Simulation summary

When FeSrSbO$_{6}$ in P312, No. 149 is calculated with r²SCAN, the bulk elastic modulus is 107 GPa.
We ran r2SCAN, from the optical spectrum on the zirconium telluride Zr$_{2}$Te$_{3}$ in P$\bar{3}$1c, No. 163 and found that its free-carrier plasma energy is 2.39 eV.
When a (102)-oriented ordered Cd$_{0.5}$Zn$_{0.5}$Te surface in I$\bar{4}$2d, No. 122 is calculated with r²SCAN, the γ$_{surf}$ is 0.29 J/m².
We ran PBEsol on InZr3N2 in P63/mmc and found that its formation enthalpy is -1.44 eV/atom.